Calculated properties

At the rev-vdW-DF2//r²SCAN+rVV10 level, the reaction O-SiMe(NMe2)2* + H2O → O-SiMe(NMe2)(OH)* + HNMe2 (co-reactant's ligand exchange; following O-H* + SiMe(NMe2)3 → O-SiMe(NMe2)2* + HNMe2; the grafted Si is bonded to one O of the surface) on α-cristobalite SiO2(101) with 4.9 single silanols per nm² (1.63 nm² cell) (remark: r2SCAN+rVV10 missed its lab check on barriers; a higher saddle may lie on the way) shows an activation barrier (from the adsorbed state) of 0.83 eV, a transition-state energy (relative to the separated reactants) of 0.13 eV and a reverse barrier (from an intermediate) of 0.10 eV.